r²SCAN+D4 run on RaHg2Te3 in Cmcm finished: density = 8.06 g/cm³, energy above competing phases = 95 meV/atom, states at Fermi level = 0.03 per eV per atom
DFT-r2SCAN run on Mg2Ni9Ga8 in P6/mmm finished: density = 7.42 g/cm³, energy above competing phases = -2 meV/atom, cohesive energy = 3.96 eV/atom, states at Fermi level = 0.35 per eV per atom
r²SCAN+rVV10 run on ordered KTl2LaSe0.25S2.75 in Pm finished: density = 5.25 g/cm³, energy above competing phases = 36 meV/atom, cohesive energy = 4.10 eV/atom
r²SCAN+rVV10 run on In3GaSeS3 in Pm finished: density = 5.17 g/cm³, energy above competing phases = 41 meV/atom, cohesive energy = 3.53 eV/atom
DFT-r2SCAN run on trimagnesium dinitride in R3m finished: density = 2.67 g/cm³, cohesive energy = 3.76 eV/atom; vs expt.: Mg3N2 (Ia-3): density = 2.712 g/cm³ (298 K), cohesive energy = 442.96 kcal/mol (enthalpy of atomisation at 298.15 K)
r²SCAN+rVV10 run on ordered Rb0.5Na0.5NbSe2 in P2_1/m finished: density = 5.68 g/cm³, energy above competing phases = 76 meV/atom, cohesive energy = 4.43 eV/atom, states at Fermi level = 0.26 per eV per atom
DFT-r2SCAN run on SiPS in Pbam finished: density = 2.41 g/cm³, energy above competing phases = 80 meV/atom, cohesive energy = 4.05 eV/atom
DFT-r2SCAN run on YZr2TaO8 in P2/c finished: density = 6.53 g/cm³, energy above competing phases = 63 meV/atom, cohesive energy = 7.44 eV/atom
DFT-r2SCAN run on CaMgMn2O4 in R-3m finished: density = 4.45 g/cm³, energy above competing phases = 72 meV/atom, cohesive energy = 5.13 eV/atom
r²SCAN+rVV10 run on ZnGaSbTe in R3m finished: density = 5.63 g/cm³, energy above competing phases = 25 meV/atom, cohesive energy = 2.85 eV/atom
r²SCAN+rVV10 run on Cs2Te2 in Pbam finished: density = 4.94 g/cm³, energy above competing phases = -43 meV/atom, cohesive energy = 2.74 eV/atom
DFT-r2SCAN run on Li6Y2Mg11 in R-3m finished: density = 1.88 g/cm³, energy above competing phases = 67 meV/atom, cohesive energy = 1.93 eV/atom, states at Fermi level = 0.62 per eV per atom
DFT-PBEsol run on W2OsC in R-3m finished: density = 18.43 g/cm³, energy above competing phases = 234 meV/atom, states at Fermi level = 0.44 per eV per atom
r²SCAN+rVV10 run on Cu3TaTe3S in R3m finished: density = 6.70 g/cm³, energy above competing phases = 18 meV/atom, cohesive energy = 4.31 eV/atom
DFT-r2SCAN run on uranium trisilicide in Pm-3m finished: density = 8.20 g/cm³, energy above competing phases = 13 meV/atom, states at Fermi level = 0.46 per eV per atom; vs expt.: density = 8.12 g/cm³ (X-ray)
DFT-r2SCAN run on Tm6YS8 in Fm-3m finished: density = 7.12 g/cm³, energy above competing phases = 8 meV/atom, states at Fermi level = 0.28 per eV per atom